revPBE run on yttrium niobate (P-4m2, tetragonal) (remark: doubtful) finished: electron band mass = 0.62 m_0
DFT-PBEsol run on WPtS2Te2 (Cm, monoclinic) finished: average volume per atom = 21.4 Å3/atom
DFT-r2SCAN run on CaV2GeO6 (Cc, monoclinic) finished: maximum site-projected spin moment = 2.020 Bohr magnetons
MS2 run on Mg2Hg4S5Se (P3m1, trigonal) (remark: doubtful: it includes the strain energy of another functional's geometry) finished: ΔH_f = -0.56 eV per atom
PET-MAD-S 1.6 (machine-learned potential) run on PbSi4C5 (R3m), +2.4% biaxial strain in the (0001) plane, other dimensions held finished: energy relative to the unstrained structure = 20.26 meV/atom, mean in-plane stress σ_∥ (positive = tensile) = 10.79 GPa
rev-vdW-DF2 run on palladium thiophosphate (P-3m1, trigonal), +3% uniaxial strain along [1-100] finished: orientationally averaged effective hole mass (harmonic average) = 1.284 m_0, energy relative to the unstrained structure = 1.190 meV/atom, stress along the uniaxial loading direction (positive for tension) = 0.560 GPa
HSE06@PBE run on SnSiO4 (P21/c) finished: calculated minimum vertical band gap = 4.071 eV
AM05 run on titanium monosilicide (Cmmm, orthorhombic), -1.6% biaxial strain in the (010) plane finished: calculated band gap = 0.00 eV [measured: unstrained TiSi (Pnma): band gap 0 eV (metallic, no gap)]
PBE+D3(BJ) run on Cs2Zn3N2S (P6/mmm, hexagonal) (remark: doubtful: the gap is so narrow that the bands may be inverted) finished: electron band mass = 0.23 m_0
DFT-r2SCAN run on Au9HgSn2 (C2, monoclinic) finished: average volume per atom = 18.8 Å3/atom
DFT-PBEsol run on bismuth (P4/nmm, tetragonal), at 0.5 GPa (remark: doubtful) finished: mean magnitude of the group velocity on the Fermi surface = 13.47 10⁵ m/s
DFT-PBEsol run on TiTe2, sheet finished: mean NN distance = 2.745 Å, distance between the outermost atomic planes = 3.503 Å, a-axis lattice constant = 3.662 Å, avg. NN distance at the Te site (3 neighbors) = 2.745 Å